Within r²SCAN+rVV10, the (110) surface of La3AlO6 [Cmc21] is found to have a surface energy σ of 1.1 J/m2.
a Mg(SCN)₂(112) slab [C2/m] was studied in r2SCAN, where its surface energy σ equals 0.1 J/m2.
a ZrMnSi₂(112) slab [Immm] was studied in r2SCAN, where its surface energy σ equals 2.0 J/m2.
The (100) surface of Mg2PdIn [F-43m] (another cut) was studied in r2SCAN, where its surface energy σ equals 1.0 J/m2.
a Fe₈In₂Si(100) slab [C2/m] was studied in r2SCAN, where its surface energy σ equals 1.5 J/m2.
Within r2SCAN, the (101) surface of Na3PaO4 [I4/mmm] is found to have a surface energy σ of 0.8 J/m2.
Within r²SCAN+rVV10, an Ag₂ZnBr₂Cl₂(010) slab [C2] (remark: may be polar) is found to have a surface energy σ of 0.5 J/m2.
Within r2SCAN, a Ti₃V₂Ge₃(101̄0) slab [P6₃/mcm] is found to have a surface energy σ of 2.1 J/m2.
Within r2SCAN, a La₅Au₂(111) slab [C2/c] (remark: perhaps lowered by a distortion) is found to have a surface energy σ of 0.9 J/m2.
a TiAuGa₂(101) slab [P4/mmm] was studied in r2SCAN, where its surface energy σ equals 1.4 J/m2.
Within r2SCAN, a BiTa₂O₆F(110) slab [Imma] (remark: perhaps lowered by a distortion) is found to have a surface energy σ of 0.8 J/m2.
Within r2SCAN, the (321) surface of Ti3Pt [Pm-3n] is found to have a surface energy σ of 2.2 J/m2.
Within r2SCAN, a Sc₄ZnAl₃(011̄5) slab [R3̄m] is found to have a surface energy σ of 1.5 J/m2.
Within r2SCAN, a Hg₆Tl(101) slab [P4/mmm] (remark: perhaps lowered by a distortion) is found to have a surface energy σ of 0.2 J/m2.
The (011) surface of Hf5ZnSnSb2 [Cmcm] was studied in r2SCAN, where its surface energy σ equals 1.5 J/m2.
Within r2SCAN, the (211) surface of CrAl7 [Fm-3m] is found to have a surface energy σ of 1.2 J/m2.
Within r2SCAN, a Zr₅Ge₄(101) slab [P4₁2₁2] is found to have a surface energy σ of 1.7 J/m2.
The (108) surface of AgAsO2 [Pbca] was studied in r2SCAN, where its surface energy σ equals 0.1 J/m2.
a hcp Dy(0001) slab was studied in r2SCAN, where its surface energy σ equals 1.0 J/m2.
The (12-1) surface of RaMgCrF7 [P21/c] (no spin) was studied in r²SCAN+U, where its surface energy σ equals 0.6 J/m2.
Within r2SCAN, the (210) surface of BSb [F-43m] (remark: may be polar) is found to have a surface energy σ of 1.3 J/m2.
The (111) surface of VFe4Co [P4/mmm] was studied in r2SCAN, where its surface energy σ equals 2.8 J/m2.
The (100) surface of MgHgTe2 [I-42d] was studied in r²SCAN+rVV10, where its surface energy σ equals 0.4 J/m2.
a CsCl-type MnZn(210) slab was studied in r2SCAN, where its surface energy σ equals 1.6 J/m2.
The (100) surface of RbCrV2O7 [P2/c] was studied in r²SCAN+U, where its surface energy σ equals 0.3 J/m2.
a Ti₄V₃(001) slab [P2₁/m] was studied in r2SCAN, where its surface energy σ equals 2.0 J/m2.
Within r²SCAN+rVV10, the (410) surface of CaRhAs2 [Pnma] is found to have a surface energy σ of 1.0 J/m2.
Within r²SCAN+rVV10, the (111) surface of Sr3N2 [Ia-3] is found to have a surface energy σ of 0.7 J/m2.
a CsScW₂O₈(0001) slab [P3̄m1] was studied in r2SCAN (remark: may be polar), where its surface energy σ equals 0.8 J/m2.
Within r²SCAN+rVV10, an In₂Sn(310) slab [C2/m] (remark: perhaps lowered by a distortion) is found to have a surface energy σ of 0.4 J/m2.
Within r2SCAN, an ordered Mg₀.₂₅Zn₀.₇₅S(210) slab [P4̄3m] is found to have a surface energy σ of 0.8 J/m2.
a Na₇Cd₅(201̄) slab [C2/m] was studied in r²SCAN+rVV10, where its surface energy σ equals 0.4 J/m2.